Simulation summary

1. IrLuS [F4̄3m, cubic]: vdW-DF3-opt2 ρ_calc 11.41 g cm⁻³, energy above the lowest-energy combination of other phases 808 meV atom⁻¹, density of states at the Fermi energy 0.12 per eV per atom